Calculated properties

Formula, Symmetry, Method, Remark, Energy of mixing from NaBaBO3 and NaSrBO3 in the C2/m structure [meV/atom]
B2BaNa2O6Sr, "Cm, no. 8", hybrid DFT (HSE06), doubtful: it includes the strain energy of another functional's geometry, 4.660